DFT results

Q: What does r2SCAN+rVV10 give for Ge₂S₃ [#63]?
A: The formation enthalpy is -0.3 eV atom⁻¹.

Task: estimate the r2SCAN result for CaMgTi₂O₆ [#146].
Answer: formation enthalpy -3.3 eV atom⁻¹

Task: estimate the r2SCAN+rVV10 result for mercury(II) chloride [#62].
Answer: formation enthalpy -0.8 eV atom⁻¹
In the lab, it shows a formation enthalpy of -55 kcal/mol (HgCl2 type, 298 K).

Task: estimate the r2SCAN result for TiNb2GeC2 [P63/mmc].
Answer: formation enthalpy -0.7 eV atom⁻¹